First-principles data

| Crystal | Space group | Case | Theory | Remark | Result | experiment |
|---|---|---|---|---|---|---|
| monoclinic HfVTe₄ | P2/m, #10 | sheet, layer count 2 | LDA | - | computed band gap 0.0 eV | - |
| trigonal KMgNiO₆I(112̄0) slab | P312, #149 | film thickness 10.4 Å | GGA-PBEsol | - | ionization energy 5.6 eV | - |
| tetragonal silver indium sulfide(110) slab | - | film thickness 4.1 Å | PBEsol+D3 | doubtful: it includes the strain energy of another functional's geometry | surface energy 0.6 J/m2 | - |
| tetragonal GaAl₂As₃(100) slab | I4̄m2, #119 | film thickness 8.0 Å | LDA | - | computed smallest direct gap 1.558 eV | - |
| tetragonal ordered Sn₀.₅Si₀.₅O₂ | I4₁/amd, #141 | neutral vacant Sn site (Va_{Sn}), 36-atom cell, chemical potentials of the pure elements | MACE-MPA-0 (machine-learned potential) | - | formation energy 10.6 eV | - |
| PtCuAl4 | Cmme | - | GGA-PBE | - | density of states within about 0.4 eV of the Fermi level 0.395 states/eV per atom | - |
| gamma-aluminum hydride(010) slab | - | film thickness 11.0 Å | GGA-PBE | - | ionization energy 6.3 eV | - |
| PtS-type platinum(II) oxide(101) slab | - | film thickness 8.0 Å | HSE | - | computed band gap 0.0 eV | PtO (phase not stated): band gap = 1.3 eV (anodic passive film on the metal) |
| monoclinic SiO₂ (silica) | P2₁, #4 | - | GGA-PBE | - | lattice constant a 5.033 Å; lattice constant b 8.415 Å; lattice constant c 5.112 Å; density 2.117 g/cm³; mean distance to the nearest neighbour 1.631 Å; β of the conventional cell 119.5 ° | SiO2 (α-tridymite): density = 2.26 g/cm³ |
| InAlN2 | Pmc21 | (010) surface, 11.5 Å film | GGA-PBEsol | - | electron affinity 4.2 eV | - |
| hexagonal Ge₂Bi₂Te₅ | P3̄m1, #164 | neutral vacant Te site (Va_{Te}) (next to 6 Ge), 36-atom cell, chemical potentials of the pure elements | rev-vdW-DF2 | - | formation energy 2.3 eV | - |
| Ga4SbAs3 | P-43m | - | LDA | - | shear modulus (Hill average) 40.20 GPa; Young's modulus (Hill average) 100.4 GPa; elastic constant C11 105.1 GPa; elastic constant C12 47.52 GPa; elastic constant C44 50.30 GPa; Poisson's ratio (Hill average) 0.249 | - |
| tetragonal Ga₂AlPAs₂ | I4̄m2, #119 | neutral Al on the P site (Al_{P}), biaxially strained by +2% in the (001) plane (ordered-cell indices), supercell of 30 atoms | RPBE | - | computed widest gap near the Fermi level 0.588 eV; computed gap between filled and empty levels 0.000 eV | - |
| orthorhombic ordered MoAs₀.₅P₀.₅(100) slab | Pmn2₁, #31 | film thickness 6.6 Å | LDA | doubtful: it includes the strain energy of another functional's geometry | surface energy 2.2 J/m2 | - |
| tetragonal NbTiCN | I4̄m2, #119 | - | MACE-MPA-0 (machine-learned potential) | - | bulk modulus 295 GPa | - |
| hexagonal BN (boron nitride) | P6̄m2, #187 | sheet, 1 monolayer | rev-vdW-DF2 | - | mean distance to the nearest neighbour 1.450 Å; height between the outermost atoms 0.000 Å; lattice constant a 2.511 Å | - |